{"formula": "clean Rh(111)", "case": "surface Rh atom (bonded to 9 Rh, and to Ti of the adsorbate; level with the adsorbate-free surface's top heavy atom) beside intact adsorbed Ti(OMe)4, coverage 1.01 per nm²", "xc": "r²SCAN+rVV10", "shortest Rh-Rh bond distance [Å]": 2.62, "maximum Rh–Rh bond length [Å]": 2.84, "length of the Rh-Ti bond to the adsorbed species [Å]": 2.37}